Simulation summary

formula  space group  case  theory  remark  result  experiment
Cu₂HgSnSe₃Te  Cm, no. 8  -  r2SCAN  -  a 8.448 Å; cell length b 8.429 Å; unit cell dimension c 7.187 Å; density ρ 6.461 g cm⁻³; average nearest-neighbor distance 2.497 Å; average distance between Hg and its 4 nearest neighbours 2.732 Å  -
(101)-oriented NbNi₂Zn₃ surface  P4/mmm, no. 123  10.9 Å film  PBEsol  -  surface energy per unit area 2.2 J m⁻²  -
(110)-oriented PtPdCu₂ surface  Fm3̄m, no. 225  6.3 Å film  r²SCAN+SOC  -  surface energy per unit area 1.7 J m⁻²  -
rocksalt hafnium nitride  -  Ni_Hf, 1 in 16  r2SCAN  -  a 4.512 Å; mean dopant–neighbour distance over the 6 closest atoms 2.283 Å; volumetric strain based on volume per atom 0.044 %  -
zircon-type lutetium orthovanadate  I4₁/amd, no. 141  Yb_Lu, 1 in 6  PBEsol  doubtful: the cell isn't fully relaxed  total magnetization of the cell 1 μB; highest spin moment of any atom 0.843 μB  -
ZnMoO₄ (zinc molybdate)  C2/c, no. 15  -  r²SCAN+rVV10  -  computed lowest direct band-gap energy E_dir 3.195 eV  ZnMoO4 (wolframite, P2/c): band gap 3.22 eV
(101̄0)-oriented 2H-copper aluminum oxide surface  -  12.3 Å film  PBEsol  -  electron affinity (EA) 3.4 eV  -
Ca5Pd4Ag  P4/mmm  (110) surface, 7.4 Å film  HSE12s  -  density of states within about 0.2 eV of the Fermi energy 0.355 states/eV per atom  -
(110)-oriented BaYIn₂ surface  P4/mmm, no. 123  11.0 Å film  r²SCAN+SOC  -  density of states within about 0.2 eV of the Fermi energy 0.490 states/eV per atom  -
ZrTi2Mn  P4/mmm  (110) surface, 6.4 Å film  LDA  -  density of states within about 0.2 eV of the Fermi energy 1.412 states/eV per atom  -
K2HfZrO6  Cm  -  HSE06  -  G_VRH 47.13 GPa; Hill Young's modulus EH 123.7 GPa; alloy formation enthalpy from the C2/m parent compounds KHfO₃ and KZrO₃ 0.012 meV atom⁻¹; Poisson's ratio νH in the Hill approximation 0.312; longitudinal acoustic velocity (polycrystalline average) 5.801 km s⁻¹; aggregate shear-wave velocity VS 3.030 km s⁻¹  -
BaCaTe₂  R3̄m, no. 166  -  PBEsol  -  electron effective mass 0.35 m₀  -